Computed values

r2SCAN on HSE06 geometries run on ferroelectric orthorhombic HfO2, (V_O + Al_Hf) complex, charge 0, spin 1/2, on the O site with 4 Hf at a mean 2.18 Å, about C1 symmetry, nucleus: O with 4 Hf at 2.12 to 2.22 Å, 2.21 Å from the atom with the most spin (remark: the electron may be partly the host's own) finished: quadrupole coupling eQVzz/h of ¹⁷O = -1.45 MHz, net spin on the atom (in its Voronoi cell) = 0.059 electrons
HSE06 hybrid DFT run on wurtzite AlN [P63mc], Zr on Al's site next to interstitial N, in its lowest form at each charge (remark: not checked against measurements) finished: change in formation energy at a hydrostatic volume change of -1.5% (charge 0) = 350 meV, change in formation energy at a hydrostatic volume change of +1.5% (charge 0) = -338 meV, change in formation energy at -2% biaxial strain in the (001) plane (charge 0) = 1074 meV, change in formation energy at +2% biaxial strain in the (001) plane (charge 0) = -1001 meV, change in formation energy at -1% strain under uniaxial stress along [100] in the most favourable orientation (charge 0) = 179 meV, change in formation energy at +1% strain under uniaxial stress along [100] in the most favourable orientation (charge 0) = -189 meV
harmonic transition-state theory on optB88-vdW//rev-vdW-DF2 run on N2H4* → 2 NH2* on N(CH3)2-precovered Mo(110) (4.5 N(CH3)2/nm²), A = 1.12 nm² (remark: the same calculation in rev-vdW-DF2 missed its lab check on clean surfaces' barriers; the barrier may be too high, as the path starts above the reactants' lowest state; the layer rearranges into a higher form than its reference, and a lower one may exist; any barrier to entering the layer is left out) finished: log10 of the reaction probability per collision from the gas (300 °C, if the layer doesn't block it) = -4.3
r2SCAN-D4//ωB97X-D3(BJ) run on product complex of the gas-phase ligand exchange Nb((CH3)3CN)(N(CH3)2)3 + AlH(CH3)2 → NbH((CH3)3CN)(N(CH3)2)2 + Al(N(CH3)2)(CH3)2, calculated as a singlet (remark: not checked against measurements) finished: enthalpy at 298 K relative to the separated reactants = -181.9 kJ/mol
rev-vdW-DF2 run on *(CH3)2NNH2 → *CH3N(CH2)NH2 + *H on CH2CHCH2*-precovered Ir(111), 2.9 CH2CHCH2* nm⁻², A = 1.03 nm² (remark: this method missed its lab check on clean surfaces' barriers; the layer rearranges into a higher form than its reference, and a lower one may exist; any barrier to entering the layer is left out) finished: energy of the transition state relative to the gas-phase reactant = -0.52 eV
r2SCAN on HSE06 geometries run on tetragonal SrTiO3, Co_Ti defect, charge -1, spin 2, about C1 symmetry, nucleus: O with 1 Ti at 1.87 Å, 1 Co at 2.02 Å and 2 Sr at 2.66 to 2.67 Å, 2.02 Å from the atom with the most spin (remark: the ground state is unsure; some of the distortion may be the host's own; in a test radical the isotropic part was over 25% off the all-electron value) finished: isotropic ¹⁷O hyperfine coupling a = -16.3 MHz, axial ¹⁷O hyperfine coupling b (A∥ = a + 2b) = -2.56 MHz
LC-ωPBE-D3(BJ)/SMD//B3LYP-D4 with no outer waters run on aqueous conversion of [Ge(C2O4)(H2O)] (distorted trigonal pyramidal, singlet, ligand bound by 2 carboxyl O) to [Ge(C2O4)(H2O)2] (seesaw, singlet, ligand bound by 2 carboxyl O), balanced by liquid water; ligand, in any protonation state: oxalate (remark: not checked against measurements) finished: standard Gibbs energy change at 25 °C = 11.8 kJ/mol
DD-PBE0 on r2SCAN+rVV10 geometries run on (La, Li) co-doped SrHfO3 perovskite (1 La and 1 Li on Sr sites per 8 f.u.), cell relaxed to zero stress, most favorable configuration found, in space group Pm (remark: not checked against measurements) finished: calculated band gap = 6.45 eV